Computed values

| Formula | Space group | Method | Calculated electronic band gap [eV] |
|---|---|---|---|
| AlIn2PSb2 | I-4m2 | WC | 0.22 |